Simulation summary

Compound, Case, Theory, Remark, Thermodynamic threshold (T = 0 K) [eV]
NH₂⁻ + TaCl fragmentation channel in DEA to gaseous TaCl(NH₂), -, B2GP-PLYP-D3(BJ)//ωB97X-D3(BJ), not checked against measurements; a ground state's spin is unsure; spin-contaminated, 4.03
gas-phase dissociative ionization e⁻ + tBuCHO → (CH3)3CCO + H⁺ + 2 e⁻, "parent molecule: 2,2-dimethylpropanal", B2GP-PLYP-D3(BJ)//ωB97X-D3(BJ), this method's mean absolute error is over its lab check's limit, 17.25
the gas-phase dissociative electron attachment e⁻ + SiMe2(OH)2 → SiMe(OH)2⁻ + CH3, -, ωB97M-V//ωB97X-D3(BJ), not checked against measurements, 2.99
dissociative attachment process e + CF₂Br₂ → Br⁻ + CF₂Br in the gas phase, -, ωB97M-V//ωB97X-D3(BJ), not checked against measurements, -0.52
the gas-phase dissociative electron attachment e⁻ + ZrCl(OH) → ZrCl + OH⁻, -, ωB97M-V//ωB97X-D3(BJ), not checked against measurements; a ground state's spin is unsure, 3.96
gas-phase dissociative electron attachment e⁻ + SiPhCl2 → SiCl2 + Ph⁻, -, r²SCAN-D4//ωB97X-D3(BJ), not checked against measurements, 1.69
gas-phase ion-pair formation e⁻ + AlMe(OtBu) → AlMe⁺ + OtBu⁻ + e⁻, -, PBE0-D3(BJ)//ωB97X-D3(BJ), not checked against measurements, 9.40
dissociative electron capture by gaseous GeCl₂ to give GeCl⁻ and atomic chlorine, -, r²SCAN-D4//ωB97X-D3(BJ), not checked against measurements, 2.72
the gas-phase dissociative ionization e⁻ + CH3CF2CH3 → CH3CF2⁺ + CH3 + 2 e⁻, "parent molecule: 2,2-difluoropropane", r²SCAN-D4//ωB97X-D3(BJ), -, 11.48
the gas-phase dissociative ionization e⁻ + ReO2Cl3 → ReO2Cl2 + Cl⁺ + 2 e⁻, -, ωB97M-V//ωB97X-D3(BJ), not checked against measurements, 14.78
dissociative attachment process e + WHCl₂ → H⁻ + WCl₂ in the gas phase, -, PBE0-D3(BJ)//ωB97X-D3(BJ), not checked against measurements; a ground state's spin is unsure, 2.30
dissociative electron capture by gaseous CH₃CF₃ to give CH₃CF₂⁻ and atomic fluorine, "parent molecule: 1,1,1-trifluoroethane", B2GP-PLYP-D3(BJ)//ωB97X-D3(BJ), not checked against measurements, 4.72
gas-phase dissociative ionization e⁻ + SiEt2 → SiEt⁺ + C2H5 + 2 e⁻, -, CCSD(T)//ωB97X-D3(BJ), not checked against measurements, 9.81
"dissociative electron ionisation of an isolated ZnHCl molecule into ZnH⁺, atomic chlorine and 2 outgoing electrons", -, B2GP-PLYP-D3(BJ)//ωB97X-D3(BJ), not checked against measurements, 12.44
gas-phase reaction e + TaCl₄(NC₄H₈) → TaCl₄ + NC₄H₈⁺ + 2e with rearrangement of the cation, ligand: pyrrolidino, ωB97M-V//ωB97X-D3(BJ), not checked against measurements, 8.44
the gas-phase ion-pair formation e⁻ + SiMe3(OMe) → SiMe3⁺ + OCH3⁻ + e⁻, -, B2GP-PLYP-D3(BJ)//ωB97X-D3(BJ), not checked against measurements, 9.69
process RuBr₂(CO)(g) + e⁻ → RuBr(CO)(g) + Br⁺(g) + 2e⁻, -, CCSD(T)//ωB97X-D3(BJ), not checked against measurements; a ground state's spin is unsure, 14.52
the gas-phase dissociative ionization e⁻ + GaPhCl2 → GaPhCl⁺ + Cl + 2 e⁻, -, ωB97M-V//ωB97X-D3(BJ), not checked against measurements, 11.20
gas-phase dissociative electron attachment e⁻ + ZnEt2(SMe2) → ZnEt(SMe2)⁻ (as loosely held pieces) + C2H5, -, PBE0-D3(BJ)//ωB97X-D3(BJ), not checked against measurements, 2.00
gas-phase dissociative electron attachment e⁻ + Hf(NMe2)3(OiPr) → Hf(NMe2)2(OiPr) + NMe2⁻, -, B2GP-PLYP-D3(BJ)//ωB97X-D3(BJ), not checked against measurements, 3.69
gas-phase dissociative electron attachment e⁻ + TiCl3(OtBu) → TiCl2(OtBu)⁻ + Cl, -, PBE0-D3(BJ)//ωB97X-D3(BJ), not checked against measurements, 2.72
gas-phase dissociative ionization e⁻ + MoCp(CO) → Mo(CO) + Cp⁺ + 2 e⁻, -, ωB97M-V//ωB97X-D3(BJ), not checked against measurements; a ground state's spin is unsure, 12.45
fragmentation of an isolated Y(OH)₃ molecule into Y(OH)₂⁻ and OH upon electron attachment, -, B2GP-PLYP-D3(BJ)//ωB97X-D3(BJ), not checked against measurements, 4.53
gas-phase ion-pair formation e⁻ + GeMeBr → GeBr⁺ + CH3⁻ + e⁻, -, ωB97M-V//ωB97X-D3(BJ), not checked against measurements, 9.88